First-principles data

We ran hybrid DFT (HSE06) on C_i near the interface of nitrided SiO₂ with polar-face 4H-SiC (5.6 Å into the amorphous SiO2 from interface 1, the Si face, (0001), of 4H-SiC against nitrided SiO2, bonded to 1 O + 1 Si at charge +2, bonded to 1 O + 2 Si at charge -1) (remark: one site in one model; shallow levels aren't counted; includes a wider rearrangement of the stack) and found that its energetically favoured defect charge q throughout the energy gap of 4H-SiC is 0.00 e.
When a surface Mo atom (bonded to 10 Mo, and to Ti and I of the adsorbate; level with the adsorbate-free surface's top heavy atom; one of 4 alike) beside reacted TiI4 (split into I3Ti (on Mo) and I (on Mo)) on pristine molybdenum (110) substrate (surface concentration Γ = 0.89 nm⁻²) is calculated with PBEsol ΔSCF on r2SCAN+rVV10 geometries (remark: its lab check passed, but had no case like this; other products may be lower), the EB(Mo 3d5/2) (EF = 0, calibrated to one experimental line) is 227.57 eV and the ΔBE(Mo 3d5/2) vs. the substrate peak is -0.33 eV.
When a pair made of substitutional Zr on the Al site and substitutional Ge on the Al site in aluminum nitride (charge +1, spin 1/2, about Cs symmetry, nucleus: Al with 4 N at 1.85 to 1.90 Å, 3.2 Å from the atom with the most spin, mean of 2 alike) is calculated with r2SCAN on HSE06 geometries (remark: this charge is never the stable one; the sign means little, as η is near 1), the aluminum-27 nuclear quadrupole coupling eQV_zz/h is 2.66 MHz.
We ran LAK on r2SCAN geometries on an O atom (bonded to 3 Ga; 1.87 Å from the defect) at an O vacancy with one H 3.2 Å away (charge -1; as H on metal; the missing O was bonded to 3 Ga; the metals nearest to the vacant site are Ga at 1.6 Å, In at 1.8 Å, Ga at 2.1 Å, Ga at 3.1 Å and Ga at 3.4 Å) in a-InGaO (In:Ga = 1:5) (remark: such values missed their lab check; a learned potential made the glass; metals trap two of the electrons, and in HSE06 such forms are almost never as stable as charge +1) and found that its ¹⁷O quadrupolar coupling constant C_Q is 5.27 MHz.
We ran r2SCAN with a full core hole on an O atom (neighbours Zn at 1.93 Å (which has 4 O), Zn at 2.07 Å (3 O), In at 2.16 Å (6 O), In at 2.41 Å (6 O); 3.54 Å from the defect) at an O vacancy (charge 0; the missing O was bonded to 1 In and 2 Zn; nearest metals Zn at 1.7 Å, In at 1.8 Å, Zn at 2.4 Å, In at 3.5 Å and In at 3.5 Å) in a-InZnO (In:Zn = 2:1) (broadened by 1 eV, energy scale aligned to the experimental peak of ZnO) (remark: not checked against measurements; a learned potential made the glass; includes a lasting rearrangement of the glass) and found that its cross section at the 1st of 4 maxima in the O K-edge NEXAFS spectrum is 1.20 Mb, its O K-edge XAS peak cross-section (peak 2 of 4) is 0.54 Mb, its σ_peak (O K-edge XAS, peak 3 of 4) is 0.54 Mb and its photoabsorption cross-section σ at O K-edge peak 4 of 4 is 0.49 Mb.
When a free-standing (001) film of 6 cation layers cut from monoclinic (P21/c) ZrO2 (2×1 cell, bare, doped with 1 Zn for Zr and 1 O vacancy per 54 Å² cell, dopants in the second cation layer) is calculated with PBEsol on r2SCAN+rVV10 geometries (remark: not checked against measurements), the E_sol (wurtzite ZnO consumed, monoclinic ZrO₂ released) is 0.976 eV per Zn and the change in vacuum-level offset upon doping (face nearer the dopants minus far face) is -0.10 eV.
We ran r2SCAN+rVV10 on the reaction O(surface) + 2 HBr(g) → 2 Br(surface) + H2O(g) on clean (001) surface of anatase TiO₂ with 5.5 O nm⁻² exchanged for Br at a ratio of 2 Br per O (in-plane supercell area: 1.28 nm2) (remark: not checked against measurements; a rebuilt layer, which a real surface needn't reach; the starting surface has a lower form) and found that its ΔEr averaged over coverage from 0 to this value is -1.21 eV and its mean reaction energy between 3.1 nm⁻² and this coverage is -0.36 eV.
We ran r2SCAN on HSE06 geometries on a pair made of a substitutional Ge atom and a substitutional B atom in cubic diamond (carbon) (charge 0, spin 1/2, about C3v symmetry, nucleus: C with 4 C at 1.53 to 1.54 Å, 3.69 Å from the atom with the most spin, mean of 3 alike) (remark: in a test radical the isotropic part was over 25% off the all-electron value) and found that its isotropic ¹³C hyperfine coupling constant is 9.01 MHz and its ¹³C anisotropic hyperfine parameter b (A∥ = a + 2b) is 1.98 MHz.
When Ge on Si's site next to P on Si's site in β-Si3N4 [P63/m] (charge 0, spin 1/2, about C1 symmetry) is calculated with hybrid DFT (HSE06) (remark: this charge is never the stable one), the total net spin on germanium atoms is 0.37 electrons, the total net spin on nitrogen atoms is 0.46 electrons, the total net spin on phosphorus atoms is 0.05 electrons and the total net spin on silicon atoms is 0.12 electrons.
We ran DFT (r2SCAN) on Si on C's site next to Si on C's site in 4H-SiC [P63mc] (4H polytype, charge +1, Cs symmetry, local vibrational mode: the 2nd highest of 3, in a phonon gap) (remark: its lab check passed, but had no case like this) and found that its ω_harm is 667 cm^-1 and its ω_harm (defect ²⁸Si → ³⁰Si) is 658 cm^-1.
When Mg-doped m-ZrO₂ (space group P21/c), 3.12 cat.% Mg, with 1.56% compensating and 3.12% uncompensated vacancies on the O sites (0 GPa, Zr₃₁MgO₆₁ quasirandom supercell, single configuration) is calculated with HSE06 on r2SCAN+rVV10 geometries (remark: not checked against measurements), the calculated bandgap (counting any defect levels) is 1.50 eV.
We ran HSE06 ΔSCF on r2SCAN+rVV10 geometries on a C atom (in C2H6N; bonded to 3 H and N; one of 2 alike) of reacted Sn(NMe2)4 (split into C6H18N3Sn (on Ge) and C2H6N (on Ge)) on bare Ge(100) slab with p(2×2) dimer buckling (surface concentration Γ = 0.78 nm⁻²) (remark: not checked against measurements; other products may be lower) and found that its C 1s core-level shift relative to C bonded to 3 H and N in gas-phase Sn(NMe2)4 is -1.16 eV.